Computed values

Within GLLB-SC, monoclinic W3S4Se2 (Cm) is found to have an effective mass of electrons of 0.54 m₀.

Within r2SCAN, a N substitutional on O (site 3 of 6) in monoclinic ordered Al1.5Ga0.5O3 (Cm) (site fraction 1/24) is found to have a substitution energy of 5.71 eV.

Within PBEsol, rhombohedral ordered Cs0.5K0.5Br (R-3m) is found to have a calculated band gap of 4.10 eV.

A sheet of hexagonal ordered In0.5Ga0.5S (P6_3mc) (1 ML) was studied in HSE06+D3(BJ), where its calculated minimum direct energy gap equals 3.044 eV.

hexagonal Ni2AsBi (P-6m2) was studied in PBEsol, where its near-Fermi-level density of states (DOS, window half-width ≈ 0.4 eV) equals 0.606 states/eV per atom.

Within PBE, a neutral Ge vacancy (site 1 of 3) in SiGe7 (P-42m) (under -1.5% of biaxial strain in the (001) plane, 32-atom cell, Ge-rich) is found to have a ΔEf of 2.41 eV.

GaAlAs2 (P3m1) was studied in HSE06@PBE, where its calculated band gap equals 1.43 eV.

A Hf substitutional on Nb (site 2 of 2) in rhombohedral ZrNb3C4 (R-3m) (site fraction 1/12) was studied in PBE, where its substitution energy equals -0.89 eV.

The (11-20) face of trigonal MgCdZn2S4 (P3m1) (3.9 Å thick film) was studied in r2SCAN, where its valence band maximum below the vacuum level equals 6.54 eV.

The (100) face of tetragonal Hf3Si2 (P4/mbm) (14.0 Å thick film) was studied in r2SCAN, where its workfunction equals 3.87 eV.

Within SCAN, orthorhombic ordered Cd0.6Zn0.4Te (Imm2) (remark: doubtful: it includes the strain energy of another functional's geometry) is found to have an E_f of -0.47 eV atom⁻¹.

Within PBE, a neutral O vacancy (next to 1 Si) in tetragonal Ba6SiGeO10 (I-42m) (36-atom supercell, referenced to the pure elements) is found to have a ΔEf of 5.67 eV.

A sheet of rhombohedral MoSTe (R3m) (2-layer) was studied in r2SCAN (remark: doubtful), where its workfunction equals 6.00 eV.

tetragonal NbW2CrP2 (P4mm) was studied in PBE+rVV10L, where its near-Fermi-level density of states (DOS, window half-width ≈ 0.2 eV) equals 0.545 states/eV per atom.

Within PBEsol, a Ni substitutional on Al in cubic VMn2Al (Fm-3m) (x_Ni = 12.5%) (remark: doubtful) is found to have a near-Fermi-level density of states (DOS, window half-width ≈ 0.4 eV) of 0.743 states/eV per atom, a spin polarisation near the Fermi level of -59.90 %, a total spin magnetic moment of the cell of 18.25 μB and a highest spin moment of any atom of 1.611 μB.

Within PBEsol, rhombohedral ScGa2AlO6 (R3) is found to have an a-axis lattice constant of 5.042 Å and a lattice parameter c of 13.41 Å.

Within LDA, the (100) face of orthorhombic ordered In0.5Al0.5N (Pmn2_1) (4.9 Å thick film) (remark: doubtful: it includes the strain energy of another functional's geometry) is found to have a surface energy σ of 1.91 J/m2.

Within PBE+D3(BJ), a Bi substitutional on Sn in rhombohedral GeSiCSn (R3m) (site fraction 1/7) (remark: doubtful: it includes the strain energy of another functional's geometry) is found to have a substitution energy of 1.46 eV.

N substituting for O (next to 2 Mg and 4 Zn) in Mg2ZnO3 (I4/mmm) (under +0.75% of biaxial strain in the (001) plane, 6.67% N) was studied in PBEsol, where its highest spin moment of any atom equals 0.271 μB.

Within HSE06, Cu substituting for Mg (site 4 of 4) in MgZnO2 (Cm) (1 in 8) is found to have a calculated energy of the lowest unoccupied state relative to the highest occupied state of 2.895 eV, a total spin magnetic moment of the cell of 1 μB and a highest spin moment of any atom of 0.773 μB.

Within PBEsol, orthorhombic Ni2InSb (Pmn2_1) is found to have an atomic volume of 16.0 Å³/atom.

hexagonal MoSn2 (P6_222) was studied in MACE-MPA-0 (machine-learned potential), where its atomic volume equals 19.6 Å³/atom.

Within PBE, a (100) film of hafnia (t ≈ 9 Å, outermost Hf atoms replaced with Zr) is found to have a calculated band gap of 2.96 eV.

triclinic Zn4Sn4SbP7 (P1) was studied in MACE-MPA-0+D3(BJ) (machine-learned potential), where its E_f equals -0.13 eV atom⁻¹.